First-principles data

Q: What does DFT-HSE06 give for GeNi2 [P63/mmc] (biaxially strained by -0.5% in the (11-20) plane)?
A: The lowest optical phonon at the zone centre (negative if imaginary) is 96.23 cm⁻¹.

Task: estimate the PET-OMat-S (machine-learned potential) result for Ca3S4Sr [P4/mmm] (uniaxial strain ε = +1.5% along [110]).
Answer: lowest optical phonon at the zone centre (negative if imaginary) 72.75 cm⁻¹

Q: What does PBE0 give for wurtzite GaN?
A: The lowest optical phonon at the zone centre (negative if imaginary) is 145.2 cm⁻¹.

Q: What does MACE-MPA-0 (machine-learned potential) give for MAX-phase CGaTa2 (uniaxial strain ε = +1.2% along [1-100])?
A: The lowest optical phonon at the zone centre (negative if imaginary) is 59.86 cm⁻¹.